Calculated properties

When intermetallic Y3Mn2Ru4 (space group P-1) is calculated with r2SCAN, the formation energy is -0.3 eV/atom.
We ran r²SCAN+rVV10 on ZrGeTe3 (space group Pnma) and found that its electron effective mass m* is 0.45 mₑ.
We ran r2SCAN on strontium manganese arsenide (SrMnAs2) (space group P4/nmm) and found that its abs(CQ) for Mn is 13.6 MHz and its highest nuclear quadrupole resonance frequency of manganese is 4.09 MHz.
We ran r2SCAN on yttrium gold boride (Y2AuB2) (space group Cmmm) and found that its Bader volume averaged over Y sites is 14.8 Å3, its Bader volume averaged over Au sites is 28.5 Å3 and its Bader volume averaged over B sites is 13.1 Å3.
We ran r²SCAN + SOC on Ni2VS3 (space group P21/m) and found that its MAE/V is 0.21 MJ/m³ and its magnetocrystalline anisotropy (MCA) is 0.042 meV per magnetic atom.
We ran r²SCAN+U shifted to the HSE06 gap on rubidium nickel fluoride (Rb2Ni3F8) (space group C2/m) and found that its long-wavelength refractive index is 1.46, its high-frequency dielectric constant is 2.13, its refractive index at a wavelength of 589 nm is 1.47, its birefringence in the long-wavelength limit is 0.012, its birefringence Δn at 589 nm is 0.012 and its Vd is 77.
When zinc manganese oxide (ZnMn11O16) (space group C222) is calculated with r²SCAN+U, the formation energy is -2.0 eV/atom.
When CaLaY2Bi4 (space group P2/m) is calculated with r²SCAN+rVV10, the interband imaginary permittivity ε″ at 3 eV is 8.3 and the interband imaginary permittivity ε″ at 5 eV is 8.9.
We ran r2SCAN on HfNiP (space group P63/mmc) and found that its plasma energy ħω_p is 4.31 eV, its square root of the mean-square Fermi velocity is 4.57 ×10⁵ m/s, its ρ·λ is 12.9 ×10⁻¹⁶ Ω m², its minimum plasma frequency is 4.16 eV, its ħω_p (max) is 4.60 eV and its electrical resistivity times electron mean free path (ρ·λ) for transport along the best axis is 12.5 ×10⁻¹⁶ Ω m².
We ran r2SCAN on Ba2PtInO6 (space group R-3m) and found that its Bader volume averaged over Ba sites is 23.2 Å3, its Bader volume averaged over Pt sites is 11.4 Å3, its Bader volume averaged over In sites is 10.8 Å3 and its Bader volume averaged over O sites is 13.2 Å3.
We ran r2SCAN on neodymium rhenium oxide (Nd4Re2O11) (space group P4_2/n) and found that its formation energy is -3.0 eV/atom.
We ran r2SCAN on KNa4CuO2Te (space group P4/mmm) and found that its ab-plane hole mass is 3.9 mₑ and its effective mass of holes in the c direction is 2.0 mₑ.
We ran r2SCAN on intermetallic HfTiTaPd (space group P4mm) and found that its Fermi-level DOS including spin-orbit effects is 0.88 per eV per atom.
When scandium manganese ruthenium carbide (ScMnRu2C) (space group P4/mmm) is calculated with r2SCAN, the shortest Mn–C bond length is 1.94 Å, the shortest Ru–C bond length is 2.06 Å and the shortest Sc–Ru bond length is 2.83 Å.
When C6H7N3OS (space group P-1) is calculated with r²SCAN+rVV10, the K/μ is 2.15, the longitudinal speed of sound is 4.28 km/s, the shear wave velocity is 2.29 km/s, the average elastic wave velocity vm is 2.56 km/s, the Debye temperature TD is 363 K and the minimal lattice thermal conductivity (k_min) is 1.1 W/m-K.
When Rb2SiTeSeS (space group C2/m) is calculated with HSE06, the computed smallest direct gap is 3.02 eV, the bandgap calculated with spin–orbit coupling (SOC) is 2.89 eV and the computed smallest direct gap including spin–orbit coupling (SOC) is 2.89 eV.